Calculations on K₃Rh₂IrSe₆ (potassium rhodium iridium selenide) (C2/m) with HSE06 hybrid DFT yield a calculated minimum vertical gap between the valence and conduction bands of 1.96 eV, a calculated band-gap energy (incl. SOC) of 1.71 eV and a calculated Eg^dir (with SOC) of 1.87 eV.
Calculations on silver hexafluorotantalate (C2/m) with HSE06 hybrid DFT yield a calculated minimum vertical gap between the valence and conduction bands of 5.56 eV, a calculated band-gap energy (incl. SOC) of 5.30 eV and a calculated Eg^dir (with SOC) of 5.36 eV.